Calculated properties

CoGe₃S₈F₄₈ (space group C2/m, No. 12) / r²SCAN+rVV10 (remark: the magnetic order is undecided) / total magnetic moment per atom: 0.08 μB/atom
PbCl₂ (space group Fm3̄m, No. 225) / r²SCAN+rVV10 / compression modulus: 45 GPa [observed: PbCl2 (orthorhombic, Pnma): bulk modulus 28.94 GPa (298 K, adiabatic, Hill average of single-crystal constants, Brillouin scattering elastic constants)]
ordered Hg₀.₇₅Zn₀.₂₅Se(001) surface (space group I4̄2m, No. 121), alternative termination / r²SCAN+rVV10 / specific surface energy: 0.72 J/m2
Pd₄Fe₃ (space group I4/mmm, No. 139) / DFT-r2SCAN / elastic shear modulus: 46 GPa / Young's modulus E: 125 GPa